First-principles data

| Crystal | Symmetry | Case | Functional | Remark | Result |
|---|---|---|---|---|---|
| IrSi (iridium monosilicide) | Pnma | Pd impurity, Δμi ≤ 0 and vacancy E_f ≥ 0 as the only bounds on the rich limits, no limits from other compounds | PBEsol on r2SCAN geometries | the same calculation in r2SCAN missed its lab check; this route is in doubt | equilibrium Ea for Ir-vacancy-assisted diffusion from the ground-state site, Ir-rich 4.85 eV; Q (V_Si mechanism, equilibrium, Ir-rich, from the most stable site) 4.32 eV; Q (V_Ir mechanism, equilibrium, Si-rich, from the most stable site) 3.40 eV; equilibrium Ea for Si-vacancy-assisted diffusion from the ground-state site, Si-rich 8.68 eV |
| IrO2 (iridium oxide) | P42/mnm | Ga impurity, Δμi ≤ 0 and vacancy E_f ≥ 0 as the only bounds on the rich limits, no limits from other compounds | r2SCAN | this method missed its lab check | equilibrium Ea for Ir-vacancy-assisted diffusion from the ground-state site, Ir-rich 8.70 eV; Q (V_Ir mechanism, equilibrium, O-rich, from the most stable site) 5.84 eV |